Calculated properties

1. Zr-doped wurtzite AlN with Zr on 6.25% of cation sites and charge-compensating vacancies on 2.08% of cation sites, (0001) film, biaxial strain ε = -1%, one Al$_{44}$Zr$_{3}$N$_{48}$ quasirandom cell, no domain walls: r2SCAN+rVV10 (remark: not checked against measurements) elastic stiffness C$_{11}$ 385 GPa, elastic stiffness C$_{12}$ 157 GPa, elastic stiffness C$_{13}$ 114 GPa, elastic stiffness C$_{33}$ 341 GPa, elastic stiffness C$_{44}$ 109 GPa